{"compound": "CdHgS2", "space_group": "P3m1", "method": "PBEsol", "formation energy [eV atom⁻¹]": -0.39}
{"compound": "MoSe6Te2W3", "space_group": "#25", "system": "-2% uniaxial strain along [001]", "method": "PBE+D3(BJ)", "remark": "doubtful", "harmonic mean of the directional hole effective masses [mₑ]": 0.657}
{"compound": "O5SbTa", "space_group": "#6", "method": "PBE", "mass density [g/cm3]": 6.424, "average nearest-neighbor distance [Å]": 1.939, "unit-cell edge length a [Å]": 3.895, "b [Å]": 3.865, "unit cell dimension c [Å]": 6.829, "conventional unit cell angle β [degrees]": 105.8}
{"compound": "AuInSn2", "space_group": "#164", "method": "r²SCAN", "remark": "doubtful: it includes the strain energy of another functional's geometry", "formation energy [eV atom⁻¹]": -0.05}